cotunnite-type SrH2 in Pnma was studied in DFT (PBE), where its lowest zone-center optical phonon frequency (negative if imaginary) equals 74.65 1/cm, its direction-averaged optical dielectric constant equals 4.090 and its long-wavelength index of refraction (isotropic average) equals 2.022. Sn3Se2Te in P-3m1 (-1.5% biaxial strain in the (0001) plane) was studied in DFT (PBEsol), where its lowest zone-center optical phonon frequency (negative if imaginary) equals 27.89 1/cm. HfTaNbN3 in #44 was studied in SevenNet-0 (machine-learned potential), where its lowest zone-center optical phonon frequency (negative if imaginary) equals -118.6 1/cm. Within DFT (PBEsol), MgZnSe2 in #160 is found to have a lowest zone-center optical phonon frequency (negative if imaginary) of 50.76 1/cm.